The (11-20) surface plane of trigonal Al₂SrH₂ in P-3m1 (13.5 Å thick film) was studied in vdW-DF-C09, where its DOS within ~0.2 eV of EF equals 0.292 states/eV per atom.
Within LDA, the (1 1 0) surface plane of monoclinic CuMgCa in P2₁/c (8.3 Å thick film) is found to have a DOS within ~0.2 eV of EF of 0.581 states/eV per atom.